Computed values

We ran r²SCAN+D3(BJ) on Nb_Ti (next to 3 Se and 3 Te) in Ti2Pd3Te8Se2 (P3m1) (site fraction 1/6) and found that its DOS near E_F (about ±0.4 eV) is 0.569 states/eV per atom.
When I_Te in Nb3AsTe3 (P6_3/m) (site fraction 1/18) is calculated with r²SCAN+SOC, the DOS near E_F (about ±0.4 eV) is 0.417 states/eV per atom.
We ran PBEsol on neutral Cu_Ru in Sc4RuCu2Zn (R-3m) (cell size N_atoms = 32) and found that its DOS near E_F (about ±0.4 eV) is 0.722 states/eV per atom.
We ran r²SCAN+rVV10 on FeCo2PtNi4 (P4/mmm) and found that its DOS near E_F (about ±0.4 eV) is 0.725 states/eV per atom, its spin polarization near E_F is -62.88 % and its largest local spin magnetic moment μ_spin is 3.149 μ_B.
We ran r²SCAN on Ta2NbCo2Cu (I4/mmm) and found that its DOS near E_F (about ±0.4 eV) is 0.958 states/eV per atom and its E_mix (ref. Ta3Co2Cu and Nb3Co2Cu, both P4/mmm) is -5.844 meV per atom.
We ran PBEsol on TaSn2 (P3_212) and found that its DOS near E_F (about ±0.4 eV) is 0.428 states/eV per atom.
When Ti_Nb in Nb6FeSn (Pm-3) (site fraction 1/24) is calculated with optPBE-vdW, the DOS near E_F (about ±0.4 eV) is 1.031 states/eV per atom, the spin polarization near E_F is 12.16 %, the total spin moment per cell is 1.509 μ_B and the largest local spin magnetic moment μ_spin is 0.987 μ_B.
When Co_Mn (next to 12 Mn) in Mn7Fe (Fm-3m) (site fraction 1/28) is calculated with r²SCAN (remark: doubtful), the DOS near E_F (about ±0.4 eV) is 1.121 states/eV per atom.
When PtPd14Bi (Amm2) is calculated with vdW-DF-C09, the DOS near E_F (about ±0.4 eV) is 1.524 states/eV per atom.
When neutral Vac_V in VNi5 (Cmmm) (cell size N_atoms = 36) is calculated with SCAN+rVV10, the DOS near E_F (about ±0.4 eV) is 1.213 states/eV per atom.
We ran HISS on neutral N_i in Ti5Si3O (P6_3/mcm) (cell size N_atoms = 36) and found that its DOS near E_F (about ±0.4 eV) is 0.320 states/eV per atom.
When YNbN2 (Pnma) is calculated with PBEsol, the DOS near E_F (about ±0.4 eV) is 0.291 states/eV per atom.
We ran AM05 on Fe7Co (Fm-3m) and found that its DOS near E_F (about ±0.4 eV) is 1.714 states/eV per atom and its largest local spin magnetic moment μ_spin is 0.000 μ_B.
We ran PBEsol on Ta_Sc (site 3 of 3) in YSc3Cu4 (P4/mmm) (site fraction 1/12) (remark: doubtful: the average over energy may be far from the value at the Fermi level itself, and can even change the other way) and found that its DOS near E_F (about ±0.4 eV) is 0.850 states/eV per atom.
We ran optPBE-vdW on neutral V_Cu (11-fold site) in Cu7Zn2 (P-62m) (cell size N_atoms = 27) and found that its DOS near E_F (about ±0.4 eV) is 0.294 states/eV per atom.
We ran r²SCAN+SOC on neutral V_Si in ordered MoSi0.5Ge1.5 (Cm) (cell size N_atoms = 36) and found that its DOS near E_F (about ±0.4 eV) is 0.361 states/eV per atom.